First-principles data

We ran r2SCAN on tetragonal Y<sub>2</sub>Ir<sub>3</sub>PtAl<sub>4</sub> (P-4m2) and found that its volume-specific absorption cross-section σ<sub>abs</sub>/V of a small sphere in H₂O (400–700 nm) is 15 μm²/μm³ and its volume-specific absorption cross-section σ<sub>abs</sub>/V of a small sphere in H₂O (700–1350 nm) is 6.1 μm²/μm³.